Q: What does r2SCAN ΔSCF on HSE06 geometries give for an O atom (bonded to 3 Hf at 2.04 to 2.21 Å; 5.0 Å from the defect's centre; 4.3 Å into the amorphous HfO2 from the interface) at an O vacancy (charge +1; spin moment 1 μB; 1.7 Å into the amorphous HfO2 from the interface) in a stack of a-HfO$_{2}$-coated a-Al$_{2}$O$_{3}$ (remark: atoms' shifts narrowly missed their lab check; one small model of the interface; the mean of any spin-split line; includes a wider rearrangement of the stack; the carrier is trapped on other atoms nearby)?
A: The O 1s chemical shift from the average binding energy in the bulk-like region of the amorphous HfO$_{2}$ in the absence of the defect is 0.55 eV.

Q: What does PBEsol ΔSCF on HSE06 geometries give for an O atom (bonded to 2 Zr at 2.04 to 2.17 Å and 1 Hf at 2.15 Å; 2.4 Å from the defect's centre; 1.9 Å into the orthorhombic Hf0.5Zr0.5O2 from the interface) at interstitial H (charge -1; 0.4 Å into the amorphous SiO2 from the interface) in a stack of amorphous SiO$_{2}$ with an orthorhombic Hf$_{0.5}$Zr$_{0.5}$O$_{2}$(100) overlayer (remark: atoms' shifts narrowly missed their lab check; one small model of the interface; the alloy is an ordered stand-in)?
A: The defect-induced shift in the O 1s binding energy of the same atom is -0.27 eV, the initial-state O 1s binding energy shift relative to the same atom in the defect-free structure is -0.24 eV and the O 1s ΔBE, final-state part (with defect minus without, same atom) is -0.03 eV.

Task: estimate the r2SCAN ΔSCF result for F on O's site in α-Al2O3 (R-3c) (charge +1, atom: O with 4 Al at 1.87 to 1.96 Å, 2.6 Å from the defect) (remark: such values missed their lab check).
Answer: O 1s BE shift vs. pristine crystal 0.63 eV, initial-state term of ΔE$_{B}$(O 1s) (defective minus perfect crystal) 0.68 eV and screening contribution to the O 1s binding-energy shift with respect to the pristine crystal -0.05 eV

Task: estimate the r2SCAN ΔSCF on HSE06 geometries result for an O atom (bonded to 1 H at 0.97 Å and 1 Si at 1.65 Å with an angle of 112°; bonded to the added H; 3.1 Å into the amorphous SiO2 from the interface at the Si face (0001) of 4H-SiC) at interstitial H (charge +1; 3.8 Å into the amorphous SiO2 from the interface at the Si face (0001) of 4H-SiC) in a stack of SiO2 on the polar faces of 4H-SiC (remark: atoms' shifts narrowly missed their lab check; one small model of the interface; a bond of the stack has broken).
Answer: defect-induced shift in the O 1s binding energy of the same atom 1.96 eV

Task: estimate the PBEsol ΔSCF on r2SCAN+rVV10 geometries result for an O atom (bonded to N of the surface; accepting 2 H bonds from N) of adsorbed atomic O on β-Si$_{3}$N$_{4}$(0001) termination carrying 6.0 NH$_{2}$ + 6.0 NH per nm² (0.67 nm⁻² coverage) (remark: not checked against measurements; at best metastable, as a reacted form is lower).
Answer: E$_{B}$(O 1s) − E$_{B}$(O 1s of O bonded to 2 H in gas-phase H$_{2}$O) -5.28 eV

Q: What does PBEsol ΔSCF on r2SCAN+rVV10 geometries give for an O atom (bonded to S, and to Al of the surface) of intact adsorbed SO2 on pristine RuAl (110) facet (1.00 nm⁻² coverage) (remark: not checked against measurements)?
A: The O 1s binding energy plus the adsorbate-free surface's work function minus the 1s binding energy of O bonded to S in gaseous SO$_{2}$ is -4.79 eV.

Task: estimate the LAK ΔSCF on r2SCAN geometries result for an O atom (neighbours Ga at 1.84 Å (which has 4 O), Ga at 1.86 Å (4 O), Ga at 1.94 Å (3 O); 3.18 Å from the defect) at an O vacancy (charge 0; the missing O was bonded to 2 Ga and 1 Zn; nearest metals Zn at 1.6 Å, Ga at 1.6 Å, Ga at 2.7 Å, Zn at 3.7 Å and Ga at 3.7 Å) in a-Ga-Zn-O (cation ratio Ga:Zn = 1:1) (remark: not checked against measurements; a learned potential made the glass).
Answer: O 1s core-level shift (CLS) from the mean O binding energy in the pristine film -0.10 eV

Q: What does HSE06 ΔSCF give for an O atom (bonded to 2 Si at 1.63 Å with an angle of 130°; 3.1 Å from the defect's centre; 2.9 Å into the amorphous SiO2 from the interface) at a Si dangling bond (backed by three Si, a model of the Pb1 centre) with added NH2 (charge 0; 0.6 Å into the amorphous SiO2 from the interface) in a stack of SiO$_{2}$ on (001) silicon (remark: atoms' shifts narrowly missed their lab check; one small model of the interface)?
A: The O 1s chemical shift from the average binding energy in the bulk-like region of the amorphous SiO$_{2}$ in the absence of the defect is -0.10 eV.

Q: What does HSE06 ΔSCF on r2SCAN geometries give for an O atom (of a hydroxyl; neighbours Zn at 2.02 Å (which has 4 O), In at 2.19 Å (6 O); H at 0.993 Å; 0.99 Å from the defect) at interstitial H (charge -1; as a hydroxyl; nearest metals Zn at 2.5 Å, Zn at 2.5 Å, Zn at 2.6 Å, In at 2.6 Å and In at 2.6 Å) in a-In-Zn-O (cation ratio In:Zn = 1:1) (remark: a learned potential made the glass; metals trap two of the electrons, and in HSE06 such forms are almost never as stable as charge +1; without the cell's charged background, about 0.2 eV higher per unit of positive charge)?
A: The O 1s core-level shift (CLS) from the mean O binding energy in the pristine film is 0.43 eV.

Task: estimate the HSE06 ΔSCF on r2SCAN geometries result for an O atom (of a hydroxyl; neighbours In at 2.16 Å (which has 6 O), Zn at 2.21 Å (5 O), In at 2.40 Å (5 O); H at 1.002 Å; 1.0 Å from the defect) at interstitial H (charge -1; as a hydroxyl; nearest metals In at 2.6 Å, In at 2.6 Å, Zn at 2.7 Å, In at 2.8 Å and In at 2.8 Å) in a-InGaZnO (In:Ga:Zn = 4:1:1) (remark: a learned potential made the glass; metals trap two of the electrons, and in HSE06 such forms are almost never as stable as charge +1; without the cell's charged background, about 0.2 eV higher per unit of positive charge).
Answer: O 1s core-level shift (CLS) from the mean O binding energy in the pristine film 0.40 eV

Task: estimate the HSE06 ΔSCF on r2SCAN geometries result for an O atom (neighbours Zn at 2.00 Å (which has 4 O), In at 2.09 Å (5 O), In at 2.21 Å (6 O), Zn at 2.33 Å (5 O)) in amorphous In-Zn oxide (In:Zn = 1:2) (defect-free, quenched sample 1) (remark: not checked against measurements; a learned potential made the glass).
Answer: O 1s core-level shift (CLS) from the mean O binding energy in the pristine film -0.30 eV

Task: estimate the LAK ΔSCF on r2SCAN geometries result for an O atom (neighbours Ga at 1.86 Å (which has 4 O), In at 2.18 Å (4 O), In at 2.19 Å (5 O), Zn at 2.22 Å (4 O); 2.68 Å from the defect) at an O vacancy holding one H (charge +1; as H on metal; the missing O was bonded to 2 Ga and 1 Zn; nearest metals Ga at 1.8 Å, Zn at 1.9 Å, Ga at 2.6 Å, Ga at 2.7 Å and Ga at 3.7 Å) in a-InGaZnO (In:Ga:Zn = 2:1:1) (remark: not checked against measurements; a learned potential made the glass; without the cell's charged background, about 0.2 eV higher per unit of positive charge).
Answer: O 1s core-level shift (CLS) from the mean O binding energy in the pristine film 0.73 eV

Q: What does HSE06 ΔSCF on r2SCAN geometries give for an O atom (of a hydroxyl; neighbours Ga at 1.94 Å (which has 4 O), Zn at 2.00 Å (4 O), In at 2.34 Å (5 O); H at 1.005 Å; 1.0 Å from the defect) at an O vacancy holding two H (charge +2; as one H on metal and a hydroxyl; the missing O was bonded to 2 In and 1 Zn; nearest metals In at 2.1 Å, In at 2.1 Å, Zn at 2.6 Å, Zn at 3.6 Å and Zn at 3.6 Å) in amorphous InGaZnO4 of low density (5.53 g/cm³) (remark: a learned potential made the glass; without the cell's charged background, about 0.2 eV higher per unit of positive charge)?
A: The O 1s core-level shift (CLS) from the mean O binding energy in the pristine film is 2.39 eV.

Q: What does PBEsol ΔSCF on r2SCAN geometries give for interstitial H in α-quartz GeO2 (P3121) (charge +1, atom: O with 1 H at 1.00 Å and 2 Ge at 1.88 to 1.90 Å, 1.0 Å from the defect) (remark: such values missed their lab check)?
A: The O 1s BE shift vs. pristine crystal is 2.93 eV.

Task: estimate the PBEsol ΔSCF on HSE06 geometries result for an O atom (bonded to 4 Hf at 2.16 to 2.28 Å; 1.6 Å into the amorphous HfO2 from the interface at the N face (000-1) of GaN) in a stack of HfO$_{2}$/GaN(0001) stack (remark: atoms' shifts narrowly missed their lab check; one small model of the interface).
Answer: ΔBE(O 1s) vs. the amorphous HfO$_{2}$ interior mean 0.42 eV, initial-state O 1s CLS (vs. a-HfO$_{2}$ interior average) 0.53 eV and core-hole screening contribution to the O 1s shift with respect to the average line in the interior of the amorphous HfO$_{2}$ -0.11 eV

Task: estimate the HSE06 ΔSCF on r2SCAN geometries result for Pd on Hf's site in monoclinic HfO2 (P21/c) (charge 0, atom: O with 1 Pd at 1.96 Å and 2 Hf at 2.07 to 2.10 Å, 2.0 Å from the defect) (remark: such values missed their lab check).
Answer: ΔE$_{B}$(O 1s) relative to the same site in the perfect lattice 0.53 eV and ΔE$_{B}$(O 1s) relative to the perfect-crystal O site average 0.27 eV

Q: What does PBEsol ΔSCF on r2SCAN+rVV10 geometries give for an O atom (bonded to Mo; one of 2 alike) of intact adsorbed MoO2Cl2 on Si0.5Ge0.5(100), with OH on each dimer's Si and H on its Ge, on alternate sides of the row (coverage 0.82 per nm²) (remark: not checked against measurements; one random arrangement of the alloy; at best metastable, as a reacted form is lower; less sure, as electrons probably drifted into a level that the hole pulls down)?
A: The ΔBE(O 1s) vs. O bonded to Mo in MoO$_{2}$Cl$_{2}$(g) is -3.24 eV.

Task: estimate the PBEsol ΔSCF on r2SCAN+rVV10 geometries result for an O atom (in O2; bonded to O, and to Ge of the surface; one of 2 alike) of reacted O3 (split into O (on Ge) and O2 (on Ge)) on bare (100)-oriented germanium surface with asymmetric dimers in a primitive (2×2) pattern (0.78 nm⁻² coverage) (remark: not checked against measurements; other products may be lower; less sure, as electrons probably drifted into a level that the hole pulls down).
Answer: O 1s core-level shift with respect to O bound to another O in gaseous O$_{3}$ -5.59 eV

Task: estimate the PBEsol ΔSCF on HSE06 geometries result for an O atom (bonded to 2 Ga at 1.86 to 1.89 Å, 1 Hf at 2.26 Å and 1 In at 2.34 Å; 3.3 Å from the defect's centre; 2.0 Å into the amorphous InGaZnO4 from the interface) at interstitial H (charge +1; 0.4 Å into the amorphous HfO2 from the interface) in a stack of amorphous HfO2 on amorphous InGaZnO4 (remark: atoms' shifts narrowly missed their lab check; one small model of the interface; includes a wider rearrangement of the stack).
Answer: O 1s chemical shift from the average binding energy in the bulk-like region of the amorphous InGaZnO$_{4}$ in the absence of the defect 0.78 eV, O 1s initial-state shift with respect to the average binding energy in the interior of the amorphous InGaZnO$_{4}$ without the defect 0.64 eV and ΔBE(O 1s), final-state component, w.r.t. avg. BE inside defect-free a-InGaZnO$_{4}$ 0.14 eV

Task: estimate the r2SCAN ΔSCF on HSE06 geometries result for an O atom (bonded to 2 Al at 1.76 to 1.82 Å and 1 Ga at 1.96 Å; 0.9 Å into the amorphous Al2O3 from the interface) in a stack of a-Al$_{2}$O$_{3}$-coated a-InGaZnO$_{4}$ (remark: atoms' shifts narrowly missed their lab check; one small model of the interface; the band offset between the layers probably has the wrong sign).
Answer: ΔBE(O 1s) vs. the amorphous InGaZnO$_{4}$ interior mean -0.03 eV

Task: estimate the r2SCAN ΔSCF result for an O atom (neighbours Zn at 1.91 Å (which has 4 O), In at 2.15 Å (5 O), In at 2.35 Å (6 O), In at 2.43 Å (6 O); 2.79 Å from the defect) at an O vacancy (charge +2; the missing O was bonded to 2 In and 2 Zn; nearest metals Zn at 1.9 Å, In at 2.2 Å, In at 2.3 Å, Zn at 2.6 Å and Ga at 3.2 Å) in a-InGaZnO (In:Ga:Zn = 5:1:6) (remark: not checked against measurements; a learned potential made the glass; without the cell's charged background, about 0.2 eV higher per unit of positive charge).
Answer: O 1s core-level shift (CLS) from the mean O binding energy in the pristine film -0.28 eV

Task: estimate the r2SCAN ΔSCF on r2SCAN+rVV10 geometries result for an O atom (in C6H15HfO3; bonded to C and Hf; one of 3 alike) of the adsorbed product of the step O-H* + Hf(OEt)4 → O-Hf(OEt)3* + EtOH on α-cristobalite SiO$_{2}$(101) slab with single (Q3) silanols at a coverage of 4.9 nm⁻² (0.61 nm⁻² coverage) (remark: not checked against measurements; the product may have lower forms).
Answer: core-level O 1s binding-energy shift (relative to O bonded to C and Hf in gaseous Hf(OEt)4) 0.06 eV, initial-state part of the O 1s shift (relative to O bonded to C and Hf in gaseous Hf(OEt)4) 0.64 eV and final-state (screening) part of the O 1s shift (relative to O bonded to C and Hf in gaseous Hf(OEt)4) -0.58 eV

Q: What does PBEsol ΔSCF on r2SCAN+rVV10 geometries give for an O atom (bonded to C) of intact adsorbed CO on pristine aluminum (111) substrate (0.91 nm⁻² coverage) (remark: not checked against measurements)?
A: The O 1s binding energy plus the adsorbate-free surface's work function minus the 1s binding energy of O bonded to C in gaseous CO is -5.97 eV.

Q: What does r2SCAN ΔSCF give for an O atom (neighbours Zn at 1.92 Å (which has 4 O), Zn at 2.08 Å (4 O), In at 2.17 Å (6 O), In at 2.24 Å (5 O); 1.94 Å from the defect) at an O vacancy (charge +2; the missing O was bonded to 2 In and 1 Zn; nearest metals Zn at 2.0 Å, In at 2.3 Å, In at 2.6 Å, Ga at 3.2 Å and Zn at 3.3 Å) in a-InGaZnO (In:Ga:Zn = 3:1:2) (remark: not checked against measurements; a learned potential made the glass; without the cell's charged background, about 0.2 eV higher per unit of positive charge)?
A: The O 1s core-level shift (CLS) from the mean O binding energy in the pristine film is 0.56 eV.

Task: estimate the LAK ΔSCF on r2SCAN geometries result for an O atom (neighbours In at 2.07 Å (which has 5 O), In at 2.10 Å (6 O), In at 2.13 Å (6 O); 2.88 Å from the defect) at an O vacancy (charge 0; the missing O was bonded to 3 In; nearest metals In at 1.9 Å, In at 2.0 Å, In at 2.3 Å, In at 3.5 Å and In at 3.8 Å) in a-InGaZnO (In:Ga:Zn = 10:1:1) (remark: not checked against measurements; a learned potential made the glass; it may ionize in a larger cell).
Answer: O 1s core-level shift (CLS) from the mean O binding energy in the pristine film -0.61 eV

Q: What does PBEsol ΔSCF on HSE06 geometries give for an O atom (bonded to 3 Al at 1.74 to 2.02 Å; 4.8 Å from the defect's centre; 0.2 Å into the amorphous Al2O3 from the interface) at an O vacancy with added NH (charge 0; 1.1 Å into the amorphous In3GaZn2O8 from the interface) in a stack of a-Al$_{2}$O$_{3}$-coated a-In$_{3}$GaZn$_{2}$O$_{8}$ (remark: atoms' shifts narrowly missed their lab check; one small model of the interface; includes this model's interface dipole)?
A: The O 1s chemical shift from the average binding energy in the bulk-like region of the amorphous In$_{3}$GaZn$_{2}$O$_{8}$ in the absence of the defect is 0.58 eV, the O 1s initial-state shift with respect to the average binding energy in the interior of the amorphous In$_{3}$GaZn$_{2}$O$_{8}$ without the defect is -0.66 eV and the ΔBE(O 1s), final-state component, w.r.t. avg. BE inside defect-free a-In$_{3}$GaZn$_{2}$O$_{8}$ is 1.24 eV.

Q: What does r2SCAN ΔSCF give for an O atom (neighbours Zn at 1.89 Å (which has 4 O), Zn at 1.92 Å (4 O), Zn at 1.96 Å (4 O), Zn at 2.04 Å (5 O); 3.36 Å from the defect) at an O vacancy (charge +2; the missing O was bonded to 4 Zn; nearest metals Zn at 1.7 Å, Zn at 2.1 Å, Zn at 2.9 Å, Zn at 2.9 Å and Zn at 3.0 Å) in a-In-Zn-O (cation ratio In:Zn = 1:5) (remark: not checked against measurements; a learned potential made the glass; without the cell's charged background, about 0.2 eV higher per unit of positive charge)?
A: The O 1s core-level shift (CLS) from the mean O binding energy in the pristine film is -0.40 eV.

Q: What does HSE06 ΔSCF on r2SCAN geometries give for an O atom (neighbours Ga at 1.86 Å (which has 4 O), Zn at 2.02 Å (4 O), Zn at 2.10 Å (4 O), In at 2.34 Å (5 O); 2.66 Å from the defect) at interstitial H (charge -1; as H on metal; nearest metals Ga at 1.7 Å, In at 1.9 Å, Zn at 2.7 Å, In at 3.1 Å and Zn at 3.2 Å) in a-InGaZnO (In:Ga:Zn = 1:1:2) (remark: not checked against measurements; a learned potential made the glass; usually not the lowest form at this charge; without the cell's charged background, about 0.2 eV higher per unit of positive charge)?
A: The O 1s core-level shift (CLS) from the mean O binding energy in the pristine film is 0.47 eV.

Q: What does LAK ΔSCF on r2SCAN geometries give for an O atom (bonded to 1 Hf at 1.94 Å and 1 Zr at 2.11 Å with an angle of 152°; 4.1 Å into the orthorhombic Hf0.5Zr0.5O2 from the electrode's outer plane that the polarization points away from) in a stack of orthorhombic Hf0.5Zr0.5O2 between W(001) electrodes (remark: atoms' shifts narrowly missed their lab check; one small model of the interface; the shift's zero is unsure by a few tenths of an eV)?
A: The O 1s core-level shift relative to the mean binding energy in orthorhombic Hf$_{0.5}$Zr$_{0.5}$O$_{2}$ 3 to 5.5 Å from the metal is -1.25 eV.

Q: What does HSE06 ΔSCF on r2SCAN geometries give for an O atom (of a hydroxyl; neighbours Ga at 1.84 Å (which has 4 O), Ga at 1.87 Å (5 O); H at 1.006 Å; 1.01 Å from the defect) at interstitial H (charge +1; as a hydroxyl; nearest metals Ga at 2.3 Å, Ga at 2.4 Å, Ga at 2.4 Å, Ga at 2.8 Å and Ga at 3.0 Å) in amorphous Ga$_{2}$O$_{3}$ (remark: a learned potential made the glass; without the cell's charged background, about 0.2 eV higher per unit of positive charge)?
A: The O 1s core-level shift (CLS) from the mean O binding energy in the pristine film is 1.43 eV.

Task: estimate the HSE06 ΔSCF on r2SCAN+rVV10 geometries result for an O atom (in H2O4Ru; bonded to Ru, and to 2 Si of the surface; one of 2 alike) of reacted RuO4 (split into Ru (on Si), 2 × OH (with H from the slab, on Si) and 2 × O (on Si)) on hydrogen-terminated silicon (111) with one hydrogen atom on each outermost silicon atom (0.87 nm⁻² coverage) (remark: not checked against measurements; other products may be lower; less sure, as electrons probably drifted into a level that the hole pulls down).
Answer: ΔBE(O 1s) vs. O bonded to Ru in RuO$_{4}$(g) -3.20 eV

Task: estimate the LAK ΔSCF on r2SCAN geometries result for a hydroxyl's O at interstitial H (charge +1) in amorphous In-Ga-Zn oxide (In:Ga:Zn = 2:2:1) (remark: a learned potential made the glass; without the cell's charged background, about 0.2 eV higher per unit of positive charge; some sites include a lasting rearrangement of the glass).
Answer: avg. ΔBE(O 1s) (32 sites, vs. mean O BE of the defect-free film) 1.53 eV, lowest O 1s core-level shift among 32 sites, relative to the mean O 1s binding energy of the defect-free film 0.84 eV, O 1s binding energy minus its mean over O atoms in the defect-free film, highest of 32 sites 2.38 eV, mean O 1s core-level binding-energy shift over the 3 sites bonded to 2 Ga (relative to the O mean in the defect-free film) 1.69 eV, mean O 1s binding-energy shift of the 3 sites coordinated by 1 Ga and 1 Zn, referenced to the mean for O in the defect-free film 1.50 eV and mean O 1s binding-energy shift of the 3 sites coordinated by 2 In and 1 Ga, referenced to the mean for O in the defect-free film 2.02 eV